Formula; Space group; Case; Theory; Remark; Result
CsRb; P4/mmm; (001) biaxial strain, ε = -2.4%; optB86b-vdW; doubtful: it relaxed to a cell whose proportions differ from the given one's by over 8%; volume 93.1 Å³/atom
germanium monosulfide (GeS); -; 2D form; revPBE; -; mean electron effective mass 0.17 m_e